First-principles data

Formula	Space group	System	Functional	Result
MgInAlTe4	I-4	-	HSE06 hybrid DFT	volume 34 A^3/atom
AlB2-type ZrB2	P6/mmm	interstitial Fe	r2SCAN meta-GGA	Fe binding energy (one added atom) -7.90 eV; volume change on inserting one Fe atom 19.0 Å^3; difference in total cell magnetic moment (with minus without one interstitial Fe atom) 0.00 Bohr magnetons
GaNb₆Pd	Pm3̄, No. 200	-	r2SCAN meta-GGA	B_0 184 GPa
Pd₄Zn(011̄8) slab	R3̄m, No. 166	-	r2SCAN+rVV10	surface energy σ 1.8 J m-2
InSbSe	P3̄m1, No. 164	-	r2SCAN+rVV10	volume 32 A^3/atom
AgZr₂(107) slab	I4/mmm, No. 139	-	r2SCAN meta-GGA	surface energy σ 1.6 J m-2
Al₃Er₂Pd	R3̄m, No. 166	-	r2SCAN meta-GGA	formation energy from the elements -0.8 eV per atom
Ca₄S₅Sn	I4/mmm, No. 139	-	r2SCAN+rVV10	magnetization M 0.0 μB per atom